Computed values

formula  symmetry  case  functional  result  experiment
NiFeReO₆  P4₂nm  -  r²SCAN+U  crystal density 6.94 g/cc  -
Ce₃TlN  Pm3̄m  -  r²SCAN  crystal density 8.50 g/cc; formation energy ΔEcp relative to the most competing phases -68 meV per atom; crystal binding energy relative to isolated atoms 4.70 eV per atom; DOS at EF 0.88 per eV per atom  -
Na₂ZrF₆  P3̄1m  -  GGA-PBE  crystal density 3.16 g/cc; formation energy ΔEcp relative to the most competing phases -10 meV per atom; crystal binding energy relative to isolated atoms 5.07 eV per atom  -
ReNF  Pnma  -  r²SCAN  crystal density 9.96 g/cc; crystal binding energy relative to isolated atoms 5.26 eV per atom; DOS at EF 0.24 per eV per atom  -
BaAl(BO₃)F₂  P6₃/m  -  r²SCAN+rVV10  crystal density 4.55 g/cc; formation energy ΔEcp relative to the most competing phases -20 meV per atom; crystal binding energy relative to isolated atoms 6.33 eV per atom  -
Bi₃SbI₄  Cm  -  r²SCAN+rVV10  crystal density 6.50 g/cc; formation energy ΔEcp relative to the most competing phases 23 meV per atom; crystal binding energy relative to isolated atoms 2.35 eV per atom  -
fergusonite LuTaO₄  C2/c  -  GGA-PBE  crystal density 9.54 g/cc; formation energy ΔEcp relative to the most competing phases 9 meV per atom; crystal binding energy relative to isolated atoms 7.34 eV per atom  LuTaO4 (phase not stated): density 9.75 g/cm³
InGa₃  Pmn2₁  -  r²SCAN  crystal density 6.27 g/cc; crystal binding energy relative to isolated atoms 2.71 eV per atom; DOS at EF 0.16 per eV per atom  -
Na5IO6  C2/m  -  r²SCAN  crystal density 3.83 g/cc; formation energy ΔEcp relative to the most competing phases -195 meV per atom; crystal binding energy relative to isolated atoms 3.44 eV per atom  -
RbBeF₃  P2₁2₁2₁  -  r²SCAN  crystal density 3.11 g/cc; formation energy ΔEcp relative to the most competing phases -2 meV per atom; crystal binding energy relative to isolated atoms 4.82 eV per atom  -
KFeO2  C2/c  -  r²SCAN+U  crystal density 2.98 g/cc  -
CsAuI2Cl  I4/mmm  -  GGA-PBE  crystal density 5.00 g/cc; formation energy ΔEcp relative to the most competing phases -2 meV per atom; crystal binding energy relative to isolated atoms 2.42 eV per atom  -
Pt₂CuZn  R3̄m  no spin  r²SCAN  crystal density 15.74 g/cc; crystal binding energy relative to isolated atoms 4.59 eV per atom; DOS at EF 0.17 per eV per atom  -
Fe₅Sb₄  P6₃/mmc  -  GGA-PBE  crystal density 8.46 g/cc; formation energy ΔEcp relative to the most competing phases 78 meV per atom; crystal binding energy relative to isolated atoms 3.86 eV per atom; DOS at EF 0.95 per eV per atom  -
Mg₂CdSb₂  P4̄m2  -  r²SCAN  crystal density 4.52 g/cc; crystal binding energy relative to isolated atoms 2.23 eV per atom; DOS at EF 0.021 per eV per atom  -
RbBO₂  Cmc2₁  -  r²SCAN+rVV10  crystal density 3.41 g/cc; formation energy ΔEcp relative to the most competing phases 47 meV per atom; crystal binding energy relative to isolated atoms 5.64 eV per atom  -
TmPd₂Si  Pnma  -  r²SCAN  crystal density 9.99 g/cc; formation energy ΔEcp relative to the most competing phases -9 meV per atom; DOS at EF 0.32 per eV per atom  -
RbSnF3  P63mc  -  GGA-PBEsol  crystal density 3.08 g/cc  -
CsBiS₂  P6₃/mmc  -  r²SCAN+rVV10  crystal density 5.61 g/cc; formation energy ΔEcp relative to the most competing phases -30 meV per atom; crystal binding energy relative to isolated atoms 3.31 eV per atom  -
YMn₄Al₈  I4/mmm  -  r²SCAN  crystal density 4.33 g/cc; formation energy ΔEcp relative to the most competing phases -9 meV per atom; crystal binding energy relative to isolated atoms 3.89 eV per atom; DOS at EF 0.30 per eV per atom  -
LuAgSe₂  R3̄m  -  r²SCAN  crystal density 6.31 g/cc; crystal binding energy relative to isolated atoms 4.35 eV per atom  LuAgSe2 (orthorhombic, AgErSe2 type, P212121): density 7.64 g/cm³ (X-ray density)
NaGdSe₂  R3̄m  -  GGA-PBE  crystal density 5.27 g/cc; formation energy ΔEcp relative to the most competing phases -125 meV per atom; crystal binding energy relative to isolated atoms 4.22 eV per atom  -
NiPtRh₂O₆  R3  -  r²SCAN+U  crystal density 8.73 g/cc  -
CsTaS₃  Cmc2₁  no spin  r²SCAN  crystal density 4.40 g/cc; crystal binding energy relative to isolated atoms 4.87 eV per atom  -